Relaxed structures from a DFT study of these cases:
- an O vacancy with added F near the interface of SiO2 on the polar faces of 4H-SiC
- an O vacancy near the interface of SiO2 on the polar faces of 4H-SiC

They can include metastable forms and reference structures, such as a clean host or a free molecule. Learned potentials proposed many of the starting structures, and made any amorphous part.

A periodic cell (C91FH8O62Si120, charge -1), relaxed in r2SCAN:
282
Lattice="11.0972 0 0 -0.4268 11.089 0 -0.8096 0.6209 25.9901" pbc="T T T"
C 4.043 4.619 0.501
C 3.155 7.612 0.622
C 7.948 1.028 0.743
C 4.921 1.62 0.654
C 0.958 5.287 0.729
C 6.143 6.848 0.697
C 8.264 9.013 0.705
C 10.837 0.101 0.764
C 1.873 2.371 0.764
C 10 3.038 0.789
C 7.021 3.878 0.778
C 9.174 6.056 0.814
C 0.172 8.278 0.805
C 5.29 9.803 0.789
C 2.305 10.549 0.761
Si 3.615 2.886 1.236
Si 2.741 5.84 1.169
Si 5.723 5.116 1.29
Si 4.864 8.071 1.33
Si 1.885 8.807 1.342
Si 7.022 10.307 1.272
Si 1.446 0.65 1.38
Si 6.584 2.163 1.351
Si 0.592 3.567 1.387
Si 8.727 4.306 1.39
Si -0.236 6.574 1.437
Si 7.841 7.307 1.35
Si 9.971 9.488 1.377
Si 4.022 11.031 1.366
Si 9.622 1.353 1.498
C 2.744 5.834 3.131
C 6.588 2.144 3.24
C 3.613 2.891 3.167
C 5.721 5.102 3.196
C 7.869 7.308 3.236
C 4.872 8.061 3.219
C 1.9 8.795 3.234
C 7.027 10.303 3.196
C 4.028 11.027 3.246
C 1.462 0.661 3.262
C 9.595 1.381 3.334
C 0.611 3.601 3.267
C 8.729 4.349 3.266
C -0.227 6.562 3.292
C 9.994 9.512 3.261
Si 5.304 3.38 3.849
Si 2.334 4.118 3.828
Si 4.444 6.331 3.83
Si 6.587 8.56 3.841
Si 6.166 0.423 3.866
Si 3.18 1.172 3.86
Si 0.204 1.888 3.926
Si 8.292 2.626 3.897
Si 10.439 4.836 3.899
Si 7.431 5.585 3.861
Si 1.491 7.063 3.859
Si 9.576 7.794 3.892
Si 3.602 9.297 3.868
Si 0.615 10.018 3.882
Si 8.721 10.744 3.903
C 2.339 4.121 5.743
C 4.455 6.337 5.738
C 6.593 8.557 5.744
C 6.17 0.416 5.76
C 3.186 1.171 5.762
C 0.201 1.894 5.801
C 8.295 2.63 5.779
C 5.311 3.378 5.752
C 10.44 4.844 5.78
C 7.441 5.59 5.755
C 1.49 7.067 5.758
C 9.584 7.801 5.775
C 3.61 9.298 5.762
C 0.624 10.026 5.775
C 8.724 10.754 5.784
Si 1.487 0.667 6.409
Si 9.58 1.397 6.399
Si 6.585 2.139 6.394
Si 3.611 2.892 6.398
Si 0.636 3.624 6.398
Si 8.726 4.357 6.391
Si 5.732 5.105 6.38
Si 2.764 5.84 6.396
Si -0.221 6.572 6.39
Si 7.869 7.319 6.381
Si 4.886 8.062 6.382
Si 1.91 8.795 6.396
Si 10.012 9.528 6.399
Si 7.015 10.274 6.4
Si 4.038 11.023 6.396
C 1.493 0.676 8.294
C 9.584 1.402 8.272
C 6.584 2.137 8.281
C 3.616 2.892 8.296
C 0.641 3.63 8.279
C 8.733 4.357 8.267
C 5.738 5.11 8.268
C 2.768 5.842 8.293
C -0.216 6.578 8.271
C 7.875 7.325 8.262
C 4.893 8.065 8.276
C 1.916 8.8 8.283
C 10.019 9.537 8.274
C 7.017 10.279 8.285
C 4.041 11.021 8.289
Si 7.878 0.916 8.919
Si 4.879 1.652 8.95
Si 1.913 2.41 8.945
Si 10.033 3.124 8.893
Si 7.013 3.867 8.886
Si 4.045 4.611 8.944
Si 1.062 5.348 8.93
Si 9.163 6.091 8.882
Si 6.17 6.834 8.91
Si 3.195 7.569 8.933
Si 0.206 8.305 8.904
Si 8.306 9.051 8.905
Si 5.313 9.787 8.936
Si 2.342 10.526 8.93
Si -0.649 11.269 8.899
C 7.884 0.921 10.813
C 10.044 3.115 10.768
C 7.01 3.857 10.751
C 1.068 5.351 10.83
C 9.164 6.082 10.752
C 6.177 6.842 10.801
C 3.203 7.577 10.837
C 0.209 8.307 10.781
C 8.312 9.059 10.786
C 5.315 9.791 10.84
C 2.344 10.533 10.819
C -0.637 11.278 10.77
C 4.87 1.65 10.867
C 1.913 2.429 10.851
C 4.06 4.619 10.855
Si 8.732 4.33 11.31
Si 1.49 0.688 11.424
Si 9.613 1.401 11.424
Si 6.59 2.148 11.438
Si 5.795 5.112 11.442
Si -0.233 6.579 11.403
Si 7.895 7.323 11.397
Si 1.907 8.811 11.44
Si 10.035 9.559 11.382
Si 7.029 10.285 11.45
Si 3.611 2.91 11.533
Si 0.608 3.644 11.499
Si 2.779 5.853 11.481
Si 4.911 8.069 11.49
Si 4.034 11.006 11.523
C 8.724 4.263 13.108
C 10.051 9.586 13.232
C 1.497 0.706 13.269
C 9.625 1.391 13.33
C 6.588 2.14 13.325
C 5.856 5.123 13.325
C -0.25 6.585 13.267
C 7.932 7.33 13.257
C 1.893 8.821 13.313
C 7.032 10.291 13.33
C 0.566 3.671 13.448
C 2.797 5.876 13.381
C 4.935 8.068 13.428
C 3.611 2.939 13.497
C 4.035 10.991 13.471
Si 8.318 2.607 13.819
Si 9.635 7.871 13.821
Si 7.686 5.574 13.918
Si 1.439 7.099 13.911
Si 0.631 10.082 13.906
Si 8.756 10.764 13.911
Si 6.194 0.435 14.033
Si 3.165 1.165 14.025
Si 0.228 1.898 13.998
Si 5.392 3.431 13.984
Si 10.243 4.923 13.959
Si 4.565 6.316 13.961
Si 6.687 8.55 13.97
Si 2.261 4.21 14.072
Si 3.568 9.225 14.069
F 8.358 2.574 15.415
C 8.971 5.336 15.395
H 1.261 7.148 15.358
O 9.63 8.078 15.437
O 0.644 10.257 15.544
O 8.738 10.553 15.54
O 6.27 0.58 15.64
O 2.914 1.054 15.642
O 0.419 1.715 15.623
O 5.599 3.651 15.61
O 4.785 6.166 15.588
O 7.04 8.556 15.592
O 1.986 4.499 15.676
O 3.334 8.915 15.671
H 8.741 4.431 15.95
H 9.174 6.115 16.115
Si 8.527 9.055 16.135
Si 1.447 0.604 16.267
Si 5.194 4.912 16.553
Si 2.401 5.113 17.126
O 2.456 6.729 17.128
Si 3.092 8.231 17.143
Si 6.528 0.836 17.258
O 3.877 4.521 17.397
O 6.241 5.303 17.704
O 8.793 8.873 17.688
O 5.104 1.522 17.783
O 4.552 8.169 17.814
O 6.149 10.354 17.81
O 9.823 1.215 17.907
O 1.219 11.505 17.853
O 2.08 9.091 18.061
Si 8.478 1.872 18.266
O 1.509 4.544 18.346
O 8.503 3.584 18.352
O 8.922 6.332 18.564
Si 5.636 9.058 18.617
Si 8.416 7.848 18.882
Si 1.472 10.314 18.938
O 6.809 8.013 19.029
Si 4.622 2.215 19.161
O 3.037 2.548 19.208
Si 8.664 4.878 19.303
Si 5.889 5.065 19.314
O 5.42 3.546 19.532
Si 1.914 3.611 19.629
O 0.076 9.968 19.656
O 7.918 1.453 19.804
H 4.886 6.008 19.803
O 4.926 9.573 19.967
O 7.283 5.188 20.119
O 0.61 2.832 20.18
O 9.139 8.386 20.215
O 2.526 10.621 20.159
O 4.95 1.164 20.34
O 9.823 4.652 20.411
Si 4.075 10.745 20.658
Si 10.055 9.602 20.755
O 2.428 4.575 20.871
Si 8.59 1.08 21.199
Si -0.516 3.449 21.178
O 9.108 10.836 21.198
O 9.556 2.315 21.672
O 1.039 6.648 21.741
Si 1.602 5.171 22.137
O -0.265 8.993 22.061
O 4.506 10.617 22.226
O 7.349 0.874 22.264
O 0.338 4.158 22.405
Si 0.186 7.608 22.727
Si 5.603 11.476 23.069
O 9.963 6.763 23.197
O 2.469 5.412 23.502
O 5.192 1.518 23.844
O 1.142 7.894 24.021
O 8.802 4.455 24.115
O 4.14 3.683 24.245
O 9.754 2.031 24.324
O 5.032 5.987 24.297
O 3.925 8.19 24.271
O 6.671 8.218 24.287
O 2.364 10.111 24.338
O 8.687 10.369 24.341
O 6.121 10.615 24.334
O -0.02 11.229 24.339
O 2.598 1.587 24.383
Si 9.582 5.862 24.47
Si 3.643 5.148 24.589
Si 4.067 2.183 24.755
Si 5.3 7.501 24.815
Si 2.422 8.552 24.755
Si 7.298 9.652 24.838
Si 1.48 11.315 24.906
Si 9.611 11.621 24.883
Si 8.78 3.112 25.048
O 7.43 2.127 25.334
O -0.103 5.643 25.291
O 8.557 6.766 25.358
H 0.982 3.005 25.659
H 6.24 4.484 25.673
H -0.657 8.851 25.699
H 4.45 10.438 25.687

A periodic cell (C91FH8O62Si120, net moment 1 μB), relaxed in r2SCAN:
282
Lattice="11.0972 0 0 -0.4268 11.089 0 -0.8096 0.6209 25.9901" pbc="T T T"
C 4.084 4.609 0.505
C 4.957 1.608 0.649
C 3.195 7.599 0.627
C 7.984 1.015 0.738
C 0.996 5.275 0.73
C 6.181 6.837 0.701
C 8.295 9.004 0.698
C 10.875 0.087 0.764
C 1.909 2.357 0.757
C 10.037 3.026 0.786
C 7.057 3.865 0.777
C 9.208 6.043 0.813
C 0.206 8.264 0.8
C 5.328 9.791 0.779
C 2.343 10.535 0.755
Si 3.649 2.873 1.233
Si 2.778 5.828 1.172
Si 6.62 2.151 1.349
Si 5.761 5.105 1.295
Si 7.876 7.297 1.35
Si 4.901 8.06 1.332
Si 1.919 8.793 1.34
Si 7.056 10.297 1.272
Si 1.483 0.637 1.377
Si 0.629 3.554 1.385
Si 8.761 4.294 1.39
Si -0.202 6.561 1.435
Si 10.004 9.475 1.375
Si 4.058 11.017 1.361
Si 9.656 1.34 1.496
C 2.772 5.821 3.129
C 6.616 2.13 3.236
C 3.641 2.877 3.162
C 5.75 5.089 3.196
C 7.897 7.296 3.233
C 4.9 8.049 3.217
C 1.926 8.781 3.23
C 7.055 10.289 3.192
C 4.057 11.013 3.239
C 1.49 0.647 3.257
C 9.623 1.367 3.33
C 0.639 3.587 3.263
C 8.757 4.335 3.264
C -0.2 6.549 3.289
C 10.02 9.498 3.257
Si 5.33 3.366 3.844
Si 2.36 4.104 3.824
Si 4.47 6.318 3.827
Si 6.614 8.547 3.838
Si 6.192 0.409 3.861
Si 3.207 1.158 3.853
Si 0.231 1.874 3.92
Si 8.319 2.612 3.892
Si 10.465 4.822 3.895
Si 7.459 5.572 3.858
Si 1.516 7.049 3.854
Si 9.602 7.781 3.889
Si 3.628 9.284 3.863
Si 0.641 10.005 3.876
Si 8.747 10.731 3.897
C 5.33 3.364 5.747
C 2.358 4.107 5.738
C 4.474 6.322 5.734
C 6.612 8.543 5.739
C 6.19 0.402 5.754
C 3.206 1.156 5.755
C 0.22 1.88 5.794
C 8.315 2.615 5.773
C 10.459 4.83 5.775
C 7.461 5.576 5.751
C 1.509 7.052 5.754
C 9.603 7.786 5.771
C 3.628 9.283 5.756
C 0.643 10.012 5.769
C 8.744 10.739 5.778
Si 1.504 0.653 6.398
Si 9.598 1.383 6.39
Si 6.603 2.125 6.385
Si 3.629 2.877 6.389
Si 0.654 3.61 6.39
Si 8.744 4.343 6.383
Si 5.75 5.091 6.373
Si 2.781 5.825 6.388
Si -0.203 6.557 6.384
Si 7.887 7.304 6.375
Si 4.904 8.047 6.373
Si 1.927 8.78 6.387
Si 10.03 9.513 6.391
Si 7.034 10.259 6.391
Si 4.056 11.008 6.386
C 1.503 0.661 8.284
C 9.596 1.387 8.265
C 6.595 2.122 8.272
C 3.626 2.877 8.288
C 0.652 3.615 8.273
C 8.745 4.343 8.261
C 5.749 5.095 8.262
C 2.778 5.826 8.288
C -0.205 6.562 8.267
C 7.886 7.309 8.257
C 4.904 8.048 8.268
C 1.926 8.782 8.275
C 10.03 9.521 8.268
C 7.029 10.263 8.277
C 4.051 11.005 8.28
Si 7.887 0.901 8.905
Si 4.889 1.637 8.933
Si 1.922 2.394 8.932
Si 10.043 3.109 8.882
Si 7.022 3.851 8.875
Si 4.055 4.596 8.933
Si 1.071 5.332 8.923
Si 9.173 6.077 8.874
Si 6.18 6.818 8.902
Si 3.205 7.552 8.921
Si 0.215 8.289 8.895
Si 8.316 9.035 8.895
Si 5.323 9.77 8.92
Si 2.348 10.51 8.912
Si -0.639 11.252 8.886
C 7.014 3.842 10.743
C 9.166 6.069 10.747
C 7.887 0.905 10.801
C 1.915 2.411 10.843
C 10.047 3.1 10.759
C 4.064 4.603 10.848
C 1.07 5.335 10.829
C 6.181 6.825 10.798
C 3.207 7.559 10.829
C 0.21 8.289 10.776
C 8.315 9.042 10.781
C 5.318 9.773 10.826
C 2.339 10.514 10.8
C -0.635 11.258 10.759
C 4.872 1.634 10.851
Si 8.736 4.318 11.296
Si 1.488 0.67 11.407
Si 9.617 1.383 11.401
Si 6.591 2.133 11.418
Si 5.797 5.096 11.432
Si -0.233 6.564 11.397
Si 7.897 7.307 11.392
Si 1.909 8.792 11.42
Si 10.035 9.54 11.371
Si 7.031 10.268 11.43
Si 3.613 2.894 11.513
Si 0.609 3.626 11.488
Si 2.782 5.836 11.471
Si 4.913 8.052 11.477
Si 4.026 10.985 11.483
C 8.722 4.253 13.096
C 10.042 9.568 13.231
C 1.488 0.686 13.26
C 9.623 1.374 13.305
C 6.584 2.122 13.313
C 5.853 5.104 13.323
C -0.258 6.57 13.268
C 7.925 7.317 13.262
C 1.89 8.799 13.296
C 7.024 10.277 13.32
C 0.561 3.649 13.449
C 2.796 5.857 13.378
C 4.93 8.052 13.425
C 4.012 10.965 13.414
C 3.606 2.921 13.482
Si 8.321 2.593 13.787
Si 9.627 7.856 13.828
Si 7.681 5.557 13.91
Si 1.434 7.081 13.896
Si 0.629 10.055 13.881
Si 8.749 10.758 13.893
Si 6.154 0.408 13.954
Si 3.163 1.147 13.984
Si 0.216 1.875 13.984
Si 5.383 3.412 13.968
Si 10.238 4.907 13.953
Si 4.563 6.298 13.956
Si 6.677 8.538 13.963
Si 3.559 9.207 14.047
Si 2.256 4.191 14.06
H 1.254 7.145 15.341
F 8.411 2.566 15.376
C 8.962 5.321 15.394
O 9.607 8.076 15.453
O 0.66 10.213 15.526
O 8.733 10.572 15.537
O 6.065 0.503 15.572
O 2.925 1.029 15.615
O 0.384 1.655 15.628
O 5.568 3.618 15.604
O 4.787 6.151 15.591
O 7.021 8.577 15.596
O 1.974 4.477 15.67
O 3.329 8.922 15.667
H 8.731 4.413 15.942
H 9.162 6.103 16.113
Si 8.51 9.068 16.122
Si 1.47 0.564 16.216
Si 5.177 4.885 16.542
Si 6.177 0.757 17.147
Si 2.372 5.118 17.108
O 2.395 6.735 17.11
Si 3.045 8.226 17.122
O 3.852 4.538 17.4
O 7.501 1.624 17.463
O 4.896 1.597 17.722
O 6.244 5.214 17.709
O 8.759 8.986 17.696
O 4.49 8.107 17.828
O 5.901 10.38 17.825
O 1.132 11.507 17.822
O 2.067 9.12 18.058
O 1.477 4.569 18.338
O 8.791 3.752 18.593
Si 5.514 9.04 18.641
Si 7.863 2.403 18.831
O 8.934 6.522 18.756
Si 1.452 10.341 18.931
Si 8.378 8.042 18.951
O 6.765 8.095 19.028
Si 4.481 2.261 19.151
O 2.884 2.505 19.253
Si 5.814 5.099 19.311
Si 8.693 5.106 19.523
O 5.185 3.637 19.582
Si 1.829 3.658 19.645
H 4.867 6.124 19.733
O 0.051 10.032 19.668
O 8.533 1.234 19.754
O 4.82 9.528 20.004
O 2.495 10.695 20.144
O 4.977 1.164 20.229
O 0.447 2.997 20.18
O 7.198 5.211 20.152
O 9.003 8.675 20.29
O 9.773 4.911 20.707
Si 4.048 10.778 20.651
O 2.43 4.569 20.876
Si -0.974 9.687 20.868
Si 8.772 1.113 21.346
Si -0.55 3.617 21.314
O 9.383 10.971 21.521
O 1.094 6.642 21.749
O 9.483 2.507 21.78
O -0.169 8.953 22.059
O 7.374 0.9 22.169
Si 1.677 5.188 22.177
O 4.511 10.707 22.203
O 0.416 4.186 22.507
Si 0.243 7.576 22.759
Si 5.649 11.509 23.05
O 10.002 6.756 23.204
O 2.561 5.456 23.505
O 5.272 1.555 23.845
O 1.185 7.861 24.049
O 8.855 4.435 24.105
O 4.15 3.672 24.234
O 9.793 2.006 24.323
O 5.104 5.965 24.311
O 3.968 8.161 24.27
O 6.708 8.213 24.285
O 2.403 10.081 24.33
O 8.735 10.349 24.345
O 6.187 10.612 24.268
O 0.028 11.216 24.335
O 2.664 1.549 24.362
Si 9.619 5.848 24.477
Si 3.707 5.146 24.61
Si 4.113 2.176 24.756
Si 5.348 7.486 24.824
Si 2.47 8.529 24.768
Si 7.339 9.644 24.833
Si 1.528 11.292 24.903
Si 9.661 11.6 24.892
Si 8.824 3.096 25.05
O 7.475 2.111 25.329
O -0.065 5.633 25.291
O 8.582 6.742 25.355
H 1.017 2.992 25.652
H 6.279 4.475 25.673
H -0.625 8.836 25.695
H 4.488 10.422 25.676

A periodic cell (C91FH8O62Si120, charge -1), relaxed in r2SCAN:
282
Lattice="11.0972 0 0 -0.4268 11.089 0 -0.8096 0.6209 25.9901" pbc="T T T"
C 4.085 4.65 0.499
C 4.977 1.64 0.612
C 3.179 7.641 0.627
C 7.973 1.067 0.743
C 1.903 2.399 0.745
C 0.98 5.318 0.728
C 6.169 6.886 0.702
C 8.285 9.062 0.684
C 2.341 10.583 0.741
C 10.873 0.132 0.761
C 10.022 3.071 0.784
C 7.044 3.913 0.789
C 9.192 6.092 0.806
C 0.194 8.31 0.8
C 5.324 9.831 0.756
Si 3.652 2.906 1.206
Si 2.764 5.867 1.165
Si 5.75 5.153 1.301
Si 7.862 7.352 1.344
Si 4.885 8.105 1.327
Si 1.906 8.841 1.335
Si 7.045 10.345 1.265
Si 4.055 11.063 1.344
Si 1.478 0.679 1.372
Si 6.61 2.197 1.359
Si 0.617 3.594 1.379
Si 8.747 4.341 1.392
Si -0.217 6.607 1.433
Si 9.993 9.523 1.372
Si 9.649 1.384 1.493
C 3.621 2.913 3.148
C 2.746 5.861 3.122
C 6.589 2.173 3.242
C 5.723 5.135 3.198
C 7.87 7.344 3.229
C 4.872 8.095 3.212
C 1.9 8.827 3.227
C 7.028 10.333 3.188
C 4.035 11.055 3.229
C 1.468 0.687 3.255
C 9.598 1.406 3.329
C 0.616 3.626 3.259
C 8.732 4.378 3.264
C -0.228 6.593 3.286
C 9.994 9.542 3.256
Si 5.301 3.408 3.845
Si 2.337 4.142 3.818
Si 4.439 6.364 3.826
Si 6.582 8.592 3.838
Si 6.163 0.449 3.864
Si 3.182 1.197 3.853
Si 0.206 1.913 3.922
Si 8.292 2.653 3.893
Si 10.44 4.864 3.894
Si 7.431 5.618 3.856
Si 1.489 7.093 3.852
Si 9.573 7.826 3.89
Si 3.598 9.329 3.865
Si 0.612 10.046 3.881
Si 8.717 10.77 3.9
C 5.289 3.403 5.745
C 2.324 4.145 5.734
C 7.418 5.618 5.746
C 4.43 6.367 5.731
C 1.471 7.095 5.75
C 6.564 8.585 5.739
C 6.146 0.436 5.757
C 3.164 1.192 5.76
C 0.18 1.916 5.795
C 8.274 2.652 5.771
C 10.422 4.871 5.771
C 9.56 7.828 5.772
C 3.583 9.325 5.763
C 0.599 10.049 5.777
C 8.699 10.773 5.781
Si 1.459 0.687 6.414
Si 9.554 1.414 6.393
Si 6.559 2.158 6.385
Si 3.589 2.913 6.396
Si 0.617 3.649 6.388
Si 8.702 4.383 6.378
Si 5.703 5.134 6.369
Si 2.738 5.867 6.392
Si -0.242 6.601 6.381
Si 7.838 7.349 6.373
Si 4.856 8.089 6.386
Si 1.882 8.819 6.404
Si 9.985 9.551 6.41
Si 6.987 10.296 6.407
Si 4.011 11.046 6.404
C 8.689 4.381 8.25
C 7.819 7.356 8.247
C 1.442 0.689 8.301
C 9.537 1.411 8.26
C 6.537 2.147 8.264
C 3.574 2.907 8.294
C 0.606 3.651 8.262
C 5.684 5.136 8.251
C 2.721 5.868 8.29
C -0.252 6.609 8.255
C 4.841 8.088 8.285
C 1.867 8.82 8.295
C 9.972 9.556 8.291
C 6.969 10.297 8.297
C 3.992 11.041 8.301
Si 6.947 3.879 8.847
Si 9.12 6.138 8.839
Si 7.828 0.937 8.924
Si 1.867 2.421 8.94
Si 9.995 3.129 8.856
Si 3.988 4.631 8.937
Si 1.011 5.373 8.922
Si 6.118 6.855 8.909
Si 0.157 8.327 8.93
Si 8.255 9.068 8.923
Si 2.289 10.543 8.949
Si 10.391 11.287 8.925
Si 4.836 1.669 8.961
Si 3.14 7.592 8.952
Si 5.259 9.808 8.954
C 9.99 3.119 10.709
C 6.923 3.866 10.693
C 9.105 6.143 10.683
C 7.813 0.938 10.821
C 1.846 2.429 10.836
C 3.975 4.63 10.841
C 0.996 5.374 10.821
C 6.104 6.853 10.805
C 0.138 8.325 10.824
C 8.24 9.067 10.814
C 2.268 10.544 10.84
C -0.727 11.297 10.808
C 4.816 1.664 10.89
C 3.124 7.598 10.867
C 5.239 9.808 10.866
Si 8.671 4.376 11.11
Si 1.409 0.695 11.447
Si 5.709 5.11 11.408
Si -0.315 6.586 11.419
Si 7.823 7.321 11.41
Si 9.957 9.574 11.439
Si 9.517 1.445 11.456
Si 6.544 2.176 11.463
Si 3.532 2.914 11.527
Si 0.543 3.654 11.455
Si 2.7 5.866 11.491
Si 4.834 8.082 11.511
Si 1.826 8.836 11.504
Si 6.958 10.298 11.463
Si 3.943 11.024 11.557
C 8.663 4.361 12.83
C 1.387 0.707 13.282
C 5.745 5.087 13.283
C -0.358 6.559 13.312
C 7.832 7.288 13.301
C 9.942 9.591 13.306
C 6.943 10.292 13.343
C 9.491 1.472 13.397
C 6.547 2.181 13.384
C 0.492 3.669 13.369
C 2.706 5.877 13.402
C 1.781 8.845 13.405
C 3.502 2.933 13.467
C 4.841 8.066 13.458
C 3.913 11.013 13.52
Si 7.566 5.451 13.816
Si 8.287 2.892 13.883
Si 10.126 4.809 13.854
Si 1.336 7.094 13.95
Si 9.527 7.843 13.865
Si 6.096 0.437 13.991
Si 0.13 1.922 13.957
Si 5.265 3.405 13.953
Si 4.485 6.297 13.96
Si 6.592 8.538 13.989
Si 0.506 10.143 14.044
Si 8.649 10.806 13.956
Si 3 1.203 14.112
Si 2.171 4.189 14.053
Si 3.472 9.223 14.14
C 8.649 4.415 15.151
H 1.145 7.115 15.394
O 9.477 7.956 15.498
O 6.125 0.419 15.612
O 0.229 1.846 15.551
O 5.442 3.555 15.583
O 4.757 6.11 15.582
O 6.928 8.553 15.62
O 8.625 10.532 15.588
O 2.64 1.259 15.695
O 1.952 4.38 15.682
O 0.419 10.43 15.661
O 3.285 8.874 15.767
H 8.644 4.433 16.236
Si 8.425 9.015 16.151
Si 5.155 4.839 16.522
Si 1.168 0.804 16.552
H 9.01 1.863 16.911
Si 2.371 4.995 17.122
O 2.365 6.6 17.052
Si 5.994 0.504 17.193
Si 3.047 8.063 17.184
O 3.876 4.5 17.444
O 6.341 5.108 17.577
O 4.651 1.265 17.656
F 7.108 1.458 17.747
O 8.706 8.939 17.719
O 4.515 7.851 17.846
O 5.84 10.134 17.824
O 1.653 11.213 17.812
O 0.136 1.439 17.859
Si 9.775 2.092 18.119
O 9.672 3.753 18.347
O 2.109 8.78 18.278
O 1.527 4.447 18.39
O 9.09 6.432 18.687
Si 5.534 8.78 18.668
Si 8.442 7.905 18.935
O 6.823 7.87 19.033
Si 1.582 10.146 18.984
Si 4.519 2.014 19.089
Si 6.138 4.717 19.169
O 5.515 3.244 19.294
Si 9.114 4.922 19.319
O 3.011 2.472 19.398
O 9.01 1.456 19.479
O 0.099 9.959 19.625
Si 1.927 3.601 19.723
O 7.606 4.64 19.824
H 5.293 5.682 19.869
O 5.034 0.906 20.142
O 4.88 9.27 20.052
O 0.606 2.892 20.336
O 9.063 8.557 20.269
O 2.55 10.427 20.297
O 10.015 4.891 20.669
Si 4.122 10.551 20.672
Si -0.955 9.647 20.797
O 2.481 4.597 20.917
Si 8.883 1.183 21.075
Si -0.432 3.586 21.379
O 9.346 10.94 21.362
O 9.553 2.497 21.777
O 1.106 6.66 21.775
O 7.416 0.961 21.858
O -0.179 8.981 22.058
Si 1.712 5.217 22.206
O 4.667 10.601 22.2
O 0.485 4.192 22.596
Si 0.23 7.603 22.752
Si 5.774 11.581 22.887
O 9.984 6.783 23.193
O 2.602 5.511 23.526
O 5.316 1.613 23.663
O 8.827 4.479 24.104
O 1.154 7.889 24.062
O 4.22 3.72 24.231
O 6.374 10.806 24.17
O 2.742 1.573 24.326
O 9.728 2.036 24.33
O 5.139 6.021 24.321
O 3.941 8.186 24.273
O 6.665 8.327 24.279
O 2.38 10.107 24.318
O 0.054 11.352 24.311
O 8.835 10.328 24.366
Si 9.593 5.891 24.471
Si 3.749 5.185 24.615
Si 4.202 2.197 24.678
Si 5.338 7.55 24.826
Si 2.443 8.559 24.765
Si 7.373 9.726 24.808
Si 1.552 11.353 24.883
Si 9.676 11.647 24.885
Si 8.784 3.144 25.05
O 7.406 2.209 25.339
O -0.096 5.678 25.293
O 8.547 6.788 25.343
H 1 3.029 25.64
H 6.263 4.519 25.685
H -0.642 8.882 25.695
H 4.487 10.462 25.65
